Compound; Space group; Case; Theory; Remark; Result
LaNaS2; R3m; -; GGA-PBEsol; -; volume 26 Å³/atom
In4AlAs4Sb; R3m; strained +1.5% in shear between [1-100] and [11-20]; r²SCAN; -; lowest optical phonon at the zone centre (negative if imaginary) 32.15 cm⁻¹
BiSbV2O8; P2; under biaxial strain of +3% in the (100) plane; r²SCAN; without LO-TO splitting; top optical phonon 902 cm-1
BaLaZn2Si2; P-3m1; under biaxial strain of -1% in the (0001) plane; sX-LDA; -; density of states within about 0.2 eV of the Fermi level 0.558 states/eV per atom